Computed values

Calculations on a neutral magnesium antisite on the calcium site (Mg_Ca) in CaMgRb₂Sb₂ (space group P-4m2) (24-atom cell, μ_i = μ_i(pure element)) with PBEsol yield a defect formation energy of 0.75 eV.

Calculations on phosphorus on the tellurium site (P_Te) (site 2 of 3) in Ba₂GaTe₄ (space group P2₁/m) (1 out of 16) with r2SCAN (remark: doubtful: the k-mesh, or the interpolation on it, may be too coarse) yield a density of states within about 0.4 eV of the Fermi level of 0.367 states/eV per atom.

With HSE06, we obtain for the (010) surface of PbCdSn2Te4 (space group C2/m) (6.6 Å film) a computed smallest direct gap of 0.480 eV.

Calculations on the AgHoTe₂ (100) surface (space group P-42₁m) (thickness t = 3.5 Å) with r2SCAN yield an ionization potential of 5.25 eV.

Calculations on the (11-20) surface of CsRbY2Se4 (space group P-6m2) (4.2 Å film) with PBEsol yield a surface energy of 0.40 J/m².

With BLYP, we obtain for silver on the iridium site (Ag_Ir) (site 2 of 2) in Ir₃Mg₂Zn₃ (space group Amm2) (1 out of 9) a density of states within about 0.4 eV of the Fermi level of 0.362 states/eV per atom.

Calculations on tungsten on the scandium site (W_Sc) (5-fold site) in AlRu₂Sc₈ (space group Cm) (1 out of 24) with r2SCAN+D3(BJ) (remark: doubtful: the average over energy may be far from the value at the Fermi level itself, and can even change the other way) yield a density of states within about 0.4 eV of the Fermi level of 0.740 states/eV per atom.

With HSEsol, we obtain for Bi substituting for P (next to 3 Nb and 3 Ti) in TiNb3C2P2 (space group P3m1) (1 in 8) a density of states within about 0.4 eV of the Fermi level of 0.230 states/eV per atom.

Calculations on gallium on the iron site (Ga_Fe) (next to 8 Fe) in D03-ordered triiron aluminide (with 8.33% gallium) with r2SCAN yield a density of states within about 0.4 eV of the Fermi level of 0.778 states/eV per atom, a spin polarisation near the Fermi level of -55.62 %, a net spin moment of the cell of 26.85 μB and a largest spin moment on one atom of 2.703 μB.

Calculations on a neutral O vacancy in CsPdO6I (space group P312) (27-atom cell, from the pure elements) with r2SCAN yield a defect formation energy of 1.94 eV.

With r2SCAN, we obtain for a neutral chlorine monovacancy (V_Cl) (site 1 of 2) in BrCl₂HRb₄ (space group P2/m) (periodic cell with 32 atoms) a mean outward shift of the defect site's first shell of neighbours of 0.000 Å and a largest shift of a host atom of 0.016 Å.

Calculations on CaCo₄Ga₄Sr (space group F222) with MACE-MPA-0 (machine-learned potential) yield an energy of formation of -0.22 eV per atom.